Computed values

crystal  space group  case  method  density of states within about 0.4 eV of the Fermi level [states/eV per atom]
Sc4AsTe4  C2/m  neutral Te vacancy (5-fold site), 27-atom cell  r²SCAN  0.447